α-cristobalite SiO2(101) terminated by 4.9 non-geminal single silanol groups per nm², reaction O-Hf(NEt2)3* → O-Hf(NEt2)(NEtCHMe)* + HNEt2 (hydrogen transfer between ligands; following O-H* + Hf(NEt2)4 → O-Hf(NEt2)3* + HNEt2; the grafted Hf is bonded to one O and one OH of the surface), 1.63 nm² surface cell by r²SCAN+rVV10 => TS distance between the H and N atoms that become bonded 1.34 Å, TS distance between the Hf and C atoms that become bonded 2.37 Å, TS bond length of the C–H bond that is cleaved 1.46 Å, TS bond length of the Hf–N bond that is cleaved 2.24 Å, lower bound on the size of the imaginary frequency along the reaction coordinate at the TS 1317 1/cm